DFT results

tetragonal Ti<sub>4</sub>RhAg(110) (P4/mmm), film 6.4 angstroms in thickness
functional: r2SCAN+rVV10
electronic DOS in a window of about ±0.2 eV centered on the Fermi energy: 1.466 states/eV per atom

hexagonal Hf<sub>2</sub>AlB<sub>6</sub> (P6/mmm)
functional: r2SCAN
electronic DOS in a window of about ±0.2 eV centered on the Fermi energy: 0.133 states/eV per atom

zeta′-Au<sub>5</sub>Sn, Ta<sub>Au</sub> defect (next to 10 Au and 2 Sn), 1 in every 20 substituted
functional: vdW-DF-cx
electronic DOS in a window of about ±0.4 eV centered on the Fermi energy: 0.354 states/eV per atom

Mo6CoPt (P4/mmm), neutral Mo vacancy (next to 8 Mo and 4 Pt), 32-atom cell, from the pure elements
functional: r2SCAN
E<sub>f</sub>: 1.97 eV

tetragonal MgHf<sub>12</sub>In<sub>3</sub> (P4/mmm), In<sub>Hf</sub><sup>0</sup> defect (site 2 of 5), 32-atom supercell, elemental reference states
functional: MACE-MPA-0 (machine-learned potential)
E<sub>f</sub>: 0.02 eV

monoclinic Ba<sub>6</sub>Cu<sub>3</sub>Al<sub>2</sub>Ga<sub>19</sub> (P2), two widely spaced dopants
functional: rev-vdW-DF2
remark: doubtful: it includes the strain energy of another functional's geometry
defect–defect interaction energy (negative if attractive): 0.130 eV

tetragonal Ca<sub>2</sub>MgCu<sub>3</sub>As<sub>4</sub> (P-4m2), Au<sub>Cu</sub> defect (4-fold site), 1 in every 12 substituted
functional: PBEsol
electronic DOS in a window of about ±0.4 eV centered on the Fermi energy: 0.144 states/eV per atom

NbSn2S6 (R-3), neutral Sn interstitial, 36-atom cell
functional: vdW-DF
electronic DOS in a window of about ±0.4 eV centered on the Fermi energy: 0.281 states/eV per atom

monoclinic Ti<sub>2</sub>Ru<sub>3</sub>Ni<sub>2</sub>Al<sub>3</sub> (C2/m)
functional: SCAN+rVV10
electronic DOS in a window of about ±0.2 eV centered on the Fermi energy: 0.536 states/eV per atom

monoclinic In<sub>2</sub>Sb<sub>2</sub>S<sub>3</sub>Te<sub>3</sub> (Pm), two-dimensional structure, 1L
functional: LDA
electronic DOS in a window of about ±0.2 eV centered on the Fermi energy: 0.307 states/eV per atom

monoclinic SnGe<sub>4</sub>Si (Cm), Sn<sub>Ge</sub><sup>0</sup> defect (site 8 of 8), 36-atom supercell, elemental reference states
functional: optB88-vdW
remark: doubtful: it includes the strain energy of another functional's geometry
E<sub>f</sub>: 0.35 eV

orthorhombic IrNiGe<sub>2</sub>(010) (Pmc2<sub>1</sub>), film 11.9 angstroms in thickness
functional: PBEsol
electronic DOS in a window of about ±0.2 eV centered on the Fermi energy: 0.348 states/eV per atom

trigonal Pb<sub>2</sub>CdSe<sub>3</sub> (P-3m1)
functional: PBEsol
elastic stiffness coefficient c<sub>13</sub>: 46.85 GPa
elastic stiffness coefficient c<sub>33</sub>: 81.87 GPa
elastic stiffness coefficient c<sub>44</sub>: 30.74 GPa
Poisson's ratio (Hill): 0.324
longitudinal sound speed in the polycrystalline material: 3.358 km s⁻¹
transverse elastic wave velocity in the polycrystal: 1.714 km s⁻¹

tetragonal Sc<sub>2</sub>Ge (P4/nmm), Sn<sub>Ge</sub> defect, 1 in every 8 substituted
functional: WC
electronic DOS in a window of about ±0.4 eV centered on the Fermi energy: 0.944 states/eV per atom

cubic Ba<sub>2</sub>UCoO<sub>6</sub> (Fm-3m), Nb<sub>U</sub> defect, 1 in every 4 substituted
functional: HSE06
remark: doubtful
electronic DOS in a window of about ±0.4 eV centered on the Fermi energy: 0.170 states/eV per atom
DOS spin polarization near E<sub>F</sub>: -99.85 %

cubic Ir<sub>7</sub>Pt (Fm-3m), Pt<sub>Ir</sub><sup>0</sup> defect (next to 10 Ir and 2 Pt), periodic cell with 32 atoms
functional: HSE06
electronic DOS in a window of about ±0.4 eV centered on the Fermi energy: 0.844 states/eV per atom